Simulation summary

According to rev-vdW-DF2, LiAuI4 in P21/c has a formation energy per atom of -0.45 eV/atom.

According to r²SCAN+rVV10, tetragonal CsSn₂Br₅ in I4/mcm, tetragonal has a formation energy per atom of -1.18 eV/atom.

At the DFT-r2SCAN level, tetragonal CsRh₂Sb₂ in I4/mmm, tetragonal shows a formation energy per atom of -0.58 eV/atom.

At the r²SCAN+rVV10 level, orthorhombic Rb₄S₃ in Pmmm, orthorhombic shows a formation energy per atom of -1.07 eV/atom.

According to DFT-r2SCAN, triclinic Ag₂PdCl₅ in P-1, triclinic has a formation energy per atom of -0.63 eV/atom.

According to DFT-PBE, tetragonal hafnium germanate in I4₁/a, tetragonal has a formation energy per atom of -2.53 eV/atom.

According to DFT-r2SCAN, Co2NiPd in I-4 has a formation energy per atom of 0.06 eV/atom.

According to DFT-r2SCAN, tetragonal K₃NbO₄ in I-42m, tetragonal has a formation energy per atom of -2.35 eV/atom.